Computed values

Ti4RhAu3 [I4/mmm] by HSE06 -> volume 15.9 Å³/atom
rhombohedral Cu5Ge [R32], biaxial ε∥ = +2.4%, (0001) plane by HSE06 -> volume 12.8 Å³/atom